1. Al₂O₃/Al₀.₂₅Ga₀.₇₅N(0001) stack, interstitial H (charge +1; 4.9 Å into the amorphous Al2O3 from the interface at the N face (000-1) of Al0.25Ga0.75N; nearest its centre are H at 0.0 Å, O at 1.0 Å and O at 1.6 Å) in a stack: PBEsol on HSE06 geometries (remark: atoms' shifts narrowly missed their lab check; one small model of the interface; the glass has partly ordered) initial-state shift in the 1s binding energy of one oxygen atom caused by the defect centered 3.0 Å away 0.33 eV, initial-state shift in the 2p binding energy of one aluminum atom caused by the defect centered 3.2 Å away 0.32 eV, change in O 1s binding energy on introducing the defect (initial-state model, single atom, lower in value of 2 kinds of site 3.2 Å from the defect centre) 0.36 eV, initial-state O 1s BE shift due to the defect for the atom with the higher of 2 distinct values 3.2 Å from its center 0.46 eV
2. overlayer of Al₂O₃ on (001)-oriented In₀.₅Ga₀.₅As terminated by arsenic atoms, O vacancy (charge 0; 1.0 Å into the amorphous Al2O3 from the interface; nearest its centre are As at 1.1 Å, Al at 1.8 Å and Al at 2.1 Å) in a stack: PBEsol on HSE06 geometries (remark: atoms' shifts narrowly missed their lab check; one small model of the interface; the alloy is an ordered stand-in; includes a wider rearrangement of the stack) initial-state shift in the 1s binding energy of one oxygen atom caused by the defect centered 2.8 Å away -0.28 eV, initial-state shift in the 1s binding energy of one oxygen atom caused by the defect centered 3.1 Å away -1.82 eV, initial-state shift in the 2p binding energy of one aluminum atom caused by the defect centered 3.1 Å away -0.11 eV, initial-state shift in the 1s binding energy of one oxygen atom caused by the defect centered 3.2 Å away -0.38 eV, initial-state shift in the 1s binding energy of one oxygen atom caused by the defect centered 3.3 Å away -0.22 eV, initial-state shift in the 3d binding energy of one indium atom caused by the defect centered 3.5 Å away 0.16 eV
3. nitrided SiO₂ on the (0001) and (000-1) faces of 4H-SiC, interstitial H (charge -1; 1.5 Å into the amorphous SiO2 from the interface at the Si face (0001) of 4H-SiC; nearest its centre are H at 0.0 Å, C at 1.1 Å and H at 1.7 Å) in a stack: PBEsol on HSE06 geometries (remark: atoms' shifts narrowly missed their lab check; one small model of the interface; includes a wider rearrangement of the stack; atoms move off their sites) initial-state shift in the 1s binding energy of one oxygen atom caused by the defect centered 3.3 Å away -0.47 eV, change in O 1s binding energy on introducing the defect (initial-state model, single atom, lower in value of 2 kinds of site 3.6 Å from the defect centre) -0.41 eV, initial-state O 1s BE shift due to the defect for the atom with the higher of 2 distinct values 3.6 Å from its center -0.32 eV, change in O 1s binding energy on introducing the defect (initial-state model, single atom, lower in value of 2 kinds of site 3.7 Å from the defect centre) -0.42 eV, initial-state O 1s BE shift due to the defect for the atom with the higher of 2 distinct values 3.7 Å from its center -0.20 eV, initial-state shift in the 1s binding energy of one nitrogen atom caused by the defect centered 3.7 Å away -0.89 eV
4. GeO₂/Ge(001) interface, interstitial H (charge 0; spin moment 1 μB; 2.4 Å into the amorphous GeO2 from the interface; nearest its centre are H at 0.0 Å, O at 1.0 Å and O at 2.2 Å) in a stack: PBEsol on HSE06 geometries (remark: atoms' shifts narrowly missed their lab check; one small model of the interface; the H stays a proton, with its electrons on the stack's own atoms) initial-state shift in the 1s binding energy of one oxygen atom caused by the defect centered 1.0 Å away -0.10 eV, initial-state shift in the 1s binding energy of one oxygen atom caused by the defect centered 2.2 Å away 0.34 eV, initial-state shift in the 2p binding energy of one germanium atom caused by the defect centered 2.3 Å away -0.22 eV, initial-state shift in the 1s binding energy of one oxygen atom caused by the defect centered 3.0 Å away 0.12 eV, initial-state O 1s core-electron binding energy shift (ΔCEBE) induced by the defect on one atom lying 3.1 Å from its centre, the 3rd of 3 classes at that radius from highest to lowest value -0.15 eV, defect-induced O 1s core-level binding energy shift (initial-state approximation, single atom at 3.1 Å from the defect centre, 2nd highest in value of 3 groups there) 0.04 eV